DFT results

Within rev-vdW-DF2//r2SCAN+rVV10, the etch step (*O)3SiH + H2O(g) → (*O)3Si(OH) + H2(g) (H2O replacing H) on α-cristobalite SiO2(101) with 4.9 Si-H per nm² (A<sub>cell</sub> = 1.63 nm²) (remark: r2SCAN+rVV10 missed its lab check on barriers) is found to have an activation energy from the adsorbed state of 1.56 eV, a ΔE<sub>TS</sub> vs. isolated reactants of 1.33 eV, a backward activation energy E<sub>a</sub>,b (adsorbed products as reference) of 2.37 eV and a max(E<sub>later</sub> − E<sub>earlier</sub>) over all pairs of states on the reaction pathway, desorption included of 1.56 eV.